Zr(MeCp)2Me(OMe) adsorbed on bare Cu(111), coverage 0.67 per nm², intact by r2SCAN+rVV10 => closest bonding distance of adsorbate C to surface Cu 2.44 Å, largest change in d(Zr–C) from the free to the adsorbed molecule 0.032 Å, largest change in d(C–H) from the free to the adsorbed molecule 0.016 Å